DFT results

Within r²SCAN, an O atom (bonded to 2 In, 1 Ga and 1 Zn; 2.90 Å from the defect) at an O vacancy (charge 0; the missing O was bonded to 3 In and 1 Ga; nearest metals In at 1.5 Å, In at 2.1 Å, Ga at 2.5 Å, In at 2.8 Å and Ga at 3.5 Å) in InGaZnO4 (amorphous) (remark: not checked against measurements; a learned potential made the glass; with the core hole its sign may differ) is found to have an initial-state O 1s core-level binding energy shift relative to the O average in the defect-free film of 0.17 eV and an initial-state contribution to the O 1s binding energy shift, referenced to the same atom with no defect present of -0.04 eV.

Within transition-state theory on rev-vdW-DF2//r2SCAN+rVV10, the reaction [C5H7O2]* + MoO2Cl2 → Cl* + [C5H7O2]MoO2Cl* at a full inhibitor layer of acetylacetone (enol) (bound by Hacac + OH* → C5H7O2* + H2O; 3.0 per nm²), less one molecule per cell, on hydroxylated m-ZrO2(-111) with 4.5 bridging OH/nm² (1.33 nm² periodic slab, gas held at 10 Pa) (remark: not checked against measurements; the product can fall back, so it assumes a further step that takes 1 s; the reference layer relaxed to a lower form; with estimated vibrations) is found to have a log10 of the site-normalized net reaction rate in s⁻¹ at 250 °C, with competing channels neglected of -11.9, a log10 of the site-normalized net reaction rate in s⁻¹ at 400 °C, with competing channels neglected of -12.6 and a log10 of the site-normalized net reaction rate in s⁻¹ at 550 °C, with competing channels neglected of -13.0.

Within CCSD(T)//ωB97X-D3(BJ), the splitting of a free AlH2(OH2) molecule into neutral AlH(OH2) and H fragments (remark: not checked against measurements; a structure keeps a stray imaginary mode) is found to have a 0 K bond dissociation energy of 2.28 eV.

the aqueous cleavage of the Si-O bond of Si(CH3)2-O in the ring Si(CH3)2O(SiH2O)2 (a cluster model of a low-k organosilicate) by water (microsolvated by 3 additional waters, in pure water, direct adduct-free channel) was studied in r2SCAN-D4/SMD//B3LYP-D4 (remark: this method missed its lab check), where its overall free-energy barrier ΔG‡ (25 °C, largest climb from the reactants or any earlier minimum) equals 120.6 kJ/mol and its log10 of the reaction rate per bond in 1/s from the Eyring equation for pure water at 25 °C equals -8.3.

the reaction TaHF2(g) + e⁻ → TaF2(g) + H⁻(g) was studied in B2GP-PLYP-D3(BJ)//ωB97X-D3(BJ) (remark: not checked against measurements; a ground state's spin is unsure), where its thermodynamic threshold (T = 0 K) equals 2.60 eV.

Within rev-vdW-DF2, the band of the rock of NH2 bonded to Al (mixed with the torsion of NH2 bonded to Al; the 2nd highest in wavenumber of 3 such; 2 modes per cell) on AlN(0001) with NH3 on one quarter of the topmost Al atoms and NH2 on all the others (in-plane cell area of 1.0 nm²) (remark: not checked against measurements; the slab has an unscreened polarization field) is found to have an IR intensity per cell with the field normal to the surface of 0.0 km/mol.

A Zn atom (bonded to 4 O at 1.90 to 2.00 Å) in amorphous In-Ga-Zn oxide (In:Ga:Zn = 3:1:2) (defect-free, quenched sample 7) was studied in LAK on r2SCAN geometries (remark: such values missed their lab check; a learned potential made the glass), where its ⁶⁷Zn quadrupole coupling constant (C_Q) equals 16.5 MHz.

[TeF5]⁻ in aqueous solution (distorted square-based pyramid, 2S+1 = 1) was studied in B3LYP-D4/C-PCM with no outer waters, where its max. harmonic vib. freq. equals 562 cm⁻¹.

SiI3 adsorbed on the TiSi2 (131) facet terminated by silicon and titanium (C54 structure, a axis shortest, c axis longest) was studied in rev-vdW-DF2 (remark: some starts fell apart, so it may be short-lived), where its net Bader charge of the adsorbate equals -0.76 e, its work-function difference between the surface with and without the adsorbate, one adsorbate per 1.11 nm² equals 0.42 eV and its highest harmonic vibrational frequency of the adsorbate equals 339 cm⁻¹.

Within PBEsol, rutile TiO2 with 2 Al for Ti and 1 O vacancy in 8 formula units (one quasi-random cell, stress-free, space group Cm, the ideal rutile cell's axes a ≤ b, single domain at 0 K and fixed strain) (remark: the same calculation in r2SCAN+rVV10 missed its lab check; undoped rutile TiO2 comes out much too soft) is found to have an isotropic average of the static dielectric tensor of 44.5, a static dielectric constant ε0 in the a direction of 48.2, a static κ along the b axis of 48.2 and a total (ionic + electronic) dielectric constant in the c direction of 37.0.

Within ωB97M-V//PBE0-D3(BJ), the gas-phase reaction GaH2(OEt) → GaH2(OH) + C2H4 (remark: not checked against measurements) is found to have a heat of reaction at 298 K (ΔH, negative if exothermic) of 53.0 kJ/mol, a reaction Gibbs energy, ΔrG, at T = 298 K and p = 1 bar of 10 kJ/mol, a reaction Gibbs energy, ΔrG, at T = 500 K and p = 1 bar of -21 kJ/mol and a reaction Gibbs energy, ΔrG, at T = 700 K and p = 1 bar of -51 kJ/mol.

Within RPBE//r2SCAN+rVV10, the reaction CH3* + H* → CH4(g) (recombinative desorption) at two bonded surface atoms (Ga-CH3 and N-H) on otherwise adsorbate-free GaN(10-10) slab with an applied in-plane strain of +3.0% (A = 1.40 nm² per surface cell) (remark: r2SCAN+rVV10 missed its lab check on barriers) is found to have an activation barrier of 2.30 eV and a reverse reaction barrier relative to the adsorbed product state of 1.13 eV.

Within LC-ωPBE-D3(BJ)/SMD//B3LYP-D4, the breaking of the Si-O bond in a cluster model of SiO2, Si(OH)2F-OSi(OH)3, on reaction with H3PO4 in the aqueous phase (1 M etchant, 3 more waters treated explicitly, associative channel, distinct from the lowest-lying path found) (remark: this method missed its lab check) is found to have an overall free-energy barrier ΔG‡ (25 °C, largest climb from the reactants or any earlier minimum) of 59.8 kJ/mol.

Within ωB97M-V/C-PCM//B3LYP-D4, Si–O bond cleavage in Si(OH)3-OSn(OH)3 (tin silicate cluster model) by OH⁻ in aqueous solution (1 M etchant, 3 more waters treated explicitly, associative channel, distinct from the lowest-lying path found) (remark: this method missed its lab check; the metal has fewer neighbors than in many solids, so may react far more easily than its film; the metal may hold too few waters; forms with a further bridge, which can be much lower, were left out) is found to have an overall free-energy barrier ΔG‡ (25 °C, largest climb from the reactants or any earlier minimum) of 109.9 kJ/mol.

Within ωB97X-D3(BJ), gaseous SnH(NH2)3⁻ (doublet, anion of: triamidohydridotin) (remark: the ion is at best metastable) is found to have a Sn–H distance (center to ligand) of 1.865 Å, a shortest distance from the central tin atom to a ligand nitrogen atom of 2.096 Å, a max. central atom-ligand distance d(Sn-N) of 2.190 Å, a smallest hydrogen–tin–nitrogen angle of 92 °, a largest angle subtended at Sn by H and N of 178 ° and a N-Sn-N bond angle (min.) of 89 °.

the surface reaction (CH3)2NNH2_ads → N(CH3)2_ads + NH2_ads on Ir(111) with a F precoverage of 11.6 × 10¹⁴ atoms/cm² (in-plane cell area 1.03 nm²) was studied in optB88-vdW//rev-vdW-DF2 (remark: the same calculation in rev-vdW-DF2 missed its lab check on clean surfaces' barriers), where its forward activation barrier from the adsorbed reactant equals 0.80 eV and its ΔETS relative to the clean surface (gas-phase reference for both) equals -1.57 eV.

Within ωB97X-D3(BJ), an intermediate of the gas-phase ligand exchange YCl3 + BH3 → YHCl2 + BH2Cl (singlet, with both the old and the new bonds) is found to have a ΔS with respect to the free reactants at 298 K and 1 bar of -142.2 J/(mol K), an Y–B distance for the extra bond between the two reactants of 2.53 Å, a Mayer bond order of the additional Y–B bond between the two reactants of 0.28, an Y–H distance for the extra bond between the two reactants of 2.32 Å, a Mayer bond order of the additional Y–H bond between the two reactants of 0.18 and a Hirshfeld charge of the first reactant fragment of 0.15 e.

Paired Rh and Al vacancies in RhAl (No. 221) was studied in RPBE + transition-state theory with r2SCAN vibrations (remark: the same calculation in r2SCAN missed its lab check on diffusion in compounds), where its log10 Dd (Dd in cm²/s, diffusivity of the defect itself, T = 300 °C) equals -17.6.

the gas-phase reaction MnCp(C2Me2)(CO)2 → MnCp(CO)2 + butyne (C2Me2: 2-butyne, butyne: 2-butyne) was studied in PBE0-D3(BJ), where its Mn-C bond distance to the departing ligand in the reactant complex equals 2.107 Å, its Wiberg-Mayer bond order to the leaving group (total) equals 0.79, its Bader charge of the leaving ligand in the reactant equals -0.13 e and its ΔE_elec for dissociation into unrelaxed fragments equals 214 kJ/mol.

Within HSE06, a defect pair of C on the O site and C on the O site in quartz (SiO2) (No. 154) (charge -1, spin 1/2, about C1 symmetry, nucleus: C with 1 C at 1.48 Å and 2 Si at 1.80 to 1.81 Å, part of the defect and with the most spin) is found to have an isotropic ¹³C hyperfine coupling constant of 22.8 MHz, a dipolar ¹³C hyperfine coupling constant T (A∥ = a_iso + 2T) of 34.1 MHz, a spin-up minus spin-down electron count in the atom's Voronoi cell of 0.380 electrons, a net s-electron spin within the atom's projector augmented-wave sphere of 0.009 electrons and an atomic p spin population ρp (PAW sphere) of 0.177 electrons.

the asymmetric (1 2 -5)/(-1 1 -4) interface between Os2Al3-type Ru2Al3 grains misoriented by 50° was studied in PBEsol (remark: not checked against measurements), where its grain-boundary energy γGB equals 1.73 J/m².

the gas-phase reaction IrOF⁻ → IrF + O⁻ was studied in ωB97M-V//ωB97X-D3(BJ) (remark: not checked against measurements; unsure, as CCSD(T) disagrees; includes a large, rough spin-orbit shift), where its 0 K dissociation energy equals 6.51 eV.

Within harmonic transition-state theory on r2SCAN+rVV10//rev-vdW-DF2, CH3NC(CH3)NCH2* dissociation to CH3NC(CH3)NCH* + H* at the (0001) surface of ruthenium (remark: the same calculation in rev-vdW-DF2 missed its lab check on barriers) is found to have a log10(k1/s⁻¹), forward step, T = 200 °C of 9.7, a log10(k1/s⁻¹), forward step, T = 300 °C of 10.3, a log10(k1/s⁻¹), forward step, T = 400 °C of 10.8, a common logarithm of the rate constant of the back reaction in s⁻¹ per site, at 300 °C and unit coverages of 7.0 and a log10 of the reaction probability per gas-surface collision at 300 °C of 0.0.

Si on As's site at the intrinsic stacking fault on (111) in InAs (F-43m) (charge -1, relative to its site in the bulk on the polar fault's lower-energy side) was studied in r2SCAN (VASP) (remark: not checked against measurements; uncertain by about 0.005 eV from the potential step across the fault), where its relative energy of the site in a hexagonally stacked layer 0.4 Å from the fault centre towards the anion-terminated face equals 0.031 eV, its relative energy of the site with local hexagonal stacking 3.1 Å from the fault midplane on the cation-face side equals 0.037 eV, its relative defect energy ΔE at a cubic (k) site 4.0 Å from the fault mid-plane towards the anion-polar face equals 0.008 eV and its relative defect energy ΔE at a cubic (k) site 11.1 Å from the fault mid-plane towards the anion-polar face equals 0.000 eV.